| Crystal | Symmetry | Case | Theory | Remark | Result |
|---|---|---|---|---|---|
| monoclinic Cu₅Ir₄Pd | P2/m, #10 | - | DFT (PBEsol) | - | density of electronic states g(E) within roughly 0.4 eV on either side of the Fermi level 0.690 states/eV per atom; modulus of rigidity (Hill average) 110.2 GPa; E_Hill 287.1 GPa; maximum zone-centre vibrational frequency of the computational cell 256.6 1/cm; E_mix (ref. Ir₂Pd₃ and Ir₂Cu₃, both R3̄m) -30.79 meV/atom; Poisson's ratio (Hill) 0.303 |
| La6Sb3Se2S | C2/m | +1.5% uniaxial strain along [010] | hybrid DFT (HSE06) | - | density of electronic states g(E) within roughly 0.4 eV on either side of the Fermi level 0.356 states/eV per atom; total energy per atom referenced to zero strain 3.208 meV/atom; uniaxial stress (+ tensile, − compressive) 2.116 GPa |
| monoclinic Pt₂Si₂Zn | C2/m, #12 | - | r²SCAN+SOC | - | density of electronic states g(E) within roughly 0.4 eV on either side of the Fermi level 0.245 states/eV per atom |
| tetragonal Nb₂Se | P4/nmm, #129 | - | optB88-vdW | - | density of electronic states g(E) within roughly 0.4 eV on either side of the Fermi level 0.594 states/eV per atom |
| Sr2AgAl | C2 | - | optB88-vdW | - | density of electronic states g(E) within roughly 0.4 eV on either side of the Fermi level 0.805 states/eV per atom |
| orthorhombic Au₂BaMgZn | F222, #22 | - | hybrid DFT (HSE06) | - | density of electronic states g(E) within roughly 0.4 eV on either side of the Fermi level 0.398 states/eV per atom |
| monoclinic Cu₃Rh₂ | C2/m, #12 | - | DFT (PBEsol) | - | density of electronic states g(E) within roughly 0.4 eV on either side of the Fermi level 0.818 states/eV per atom |
| tetragonal Ge₂Nb₂TaTi | P4mm, #99 | - | AM05 | - | density of electronic states g(E) within roughly 0.4 eV on either side of the Fermi level 0.531 states/eV per atom |
| orthorhombic Co₂Ni₂SnY | Cmmm, #65 | - | DFT (r2SCAN) | - | density of electronic states g(E) within roughly 0.4 eV on either side of the Fermi level 0.775 states/eV per atom; spin polarization near EF -32.41 %; maximum zone-centre vibrational frequency of the computational cell 302.2 1/cm; maximum site-projected spin moment 1.818 μ_B; E_mix (ref. YNi₄Sn and YCo₄Sn, both Cmmm) 60.30 meV/atom |
| half-Heusler BiErPd | - | - | DFT (PBEsol) | doubtful | density of electronic states g(E) within roughly 0.4 eV on either side of the Fermi level 1.879 states/eV per atom; spin polarization near EF -82.45 % |
| tetragonal Ca₆Cd₃In₂Mg | I4mm, #107 | in the Ca₆MgCd₃Al₂ lattice | DFT (LDA) | - | density of electronic states g(E) within roughly 0.4 eV on either side of the Fermi level 0.597 states/eV per atom |
| orthorhombic AuZn | Pmma, #51 | - | WC | - | density of electronic states g(E) within roughly 0.4 eV on either side of the Fermi level 0.233 states/eV per atom |